rhombohedral GeP3 (R-3m) was studied in GGA-PBE, where its electronic density of states near the Fermi level (within about 0.2 eV) equals 0.216 states/eV per atom.

the (111) L12 Zr3Al surface (5.1-Å-thick slab) was studied in MACE-MPA-0 (machine-learned potential), where its surface energy equals 1.51 J m-2.

WN2 (P-6m2) was studied in PET-OMat-S (machine-learned potential), where its compression modulus equals 346 GPa.

Within DFT-LDA, substitutional phosphorus on the selenium site (site 3 of 3) in trigonal Hf4Se3Te5 (P3m1) (11.1% P doping) is found to have an electronic density of states near the Fermi level (within about 0.4 eV) of 0.254 states/eV per atom.

TaMoN2 (P3m1) was studied in PET-OMAD-S (machine-learned potential), where its G_VRH equals 54.12 GPa, its E_Hill equals 151.5 GPa, its C11 equals 284.0 GPa, its C12 equals 183.0 GPa, its C13 equals 236.7 GPa and its C33 equals 556.9 GPa.

The (100) surface of NbTiO4 (I-4m2) (5.9 Å film) was studied in GGA-PBE, where its workfunction equals 3.77 eV.

A neutral Co interstitial in CoNi3Si8 (Pm-3m) (24-atom cell, from the pure elements) was studied in PET-OMat-S (machine-learned potential), where its formation energy equals -0.10 eV.

monoclinic WMo3S8 (Pm) was studied in DFT-LDA, where its electronic density of states near the Fermi level (within about 0.4 eV) equals 0.321 states/eV per atom.

Within SevenNet-l3i5 (machine-learned potential), substitutional chlorine on the nitrogen site in tetragonal Zr3CN2 (I4/mmm) (1 in every 10 substituted) is found to have a substitution energy E_sub of 2.24 eV.

monoclinic InGaAl4As4Sb2 (Cm) was studied in GGA-PBEsol, where its m_h* (harmonic average over directions) equals 0.322 m₀ and its E_mix (ref. GaAl2As2Sb and InAl2As2Sb, both Imm2) equals 3.684 meV atom⁻¹.

the (10-10) 2H-GeC surface (slab thickness 16.9 Å, H-passivated) was studied in HSE06@PBE, where its E_vac − E_VBM equals 4.82 eV.

Within DFT-LDA, the (010) monoclinic Pb3Sn2S5 surface (C2/m) (5.8-Å-thick slab) is found to have an E_vac − E_VBM of 4.58 eV.